1. NiO in R-3m, +1% biaxial strain in the (0001) plane: DFT (PBEsol) magnetic moment 0.00 μB per atom
2. orthorhombic Gd2GaSbO7 in Imma: PBE+U maximum spin magnetic moment on a single atom 6.840 μB
3. karrooite (MgTi2O5), (100) in-plane biaxial strain of +1%: optB88-vdW computed band-gap energy 2.84 eV; vs experimental value: unstrained MgTi2O5 (pseudobrookite, Cmcm): band gap 3.4 eV
4. Na3CuI4 in R-3m: HSEsol computed minimum direct energy gap 3.231 eV
5. orthorhombic Cu2FeSnS4 in Fmm2, +4.5% biaxial strain in (100), no Poisson relaxation: DFT-LDA magnetic moment 0.00 μB per atom
6. monoclinic Sn3SeTe2 in C2/m: DFT (PBEsol) heat of formation -0.35 eV per atom
7. monoclinic ordered SnS1.5Se0.5 in Cm: PBE+D3(BJ) (remark: doubtful) low-frequency dielectric constant 16.7
8. monoclinic In4GeO8 in C2/m: revPBE computed minimum direct energy gap 1.196 eV
9. orthorhombic Ti2S3O in Amm2, [010] axis strained uniaxially by +0.8%: r2SCAN meta-GGA (remark: doubtful: it includes the strain energy of another functional's geometry) strain energy -0.877 meV per atom
10. tetragonal BaPbZr2O6 in P4/mmm: HSE03 computed minimum direct energy gap 4.499 eV
11. 4H-ZnS in P6_3mc, starting from P63mc structure 1: optB88-vdW heat of formation -0.95 eV per atom; vs experimental value: ZnS (phase not stated): formation enthalpy -205.6 kJ/mol, or -1.065 eV/atom (298 K)
12. hcp Sr in P6_3/mmc: DFT (PBE) (remark: doubtful) Fermi velocity averaged over the Fermi surface 2.649 10⁵ m/s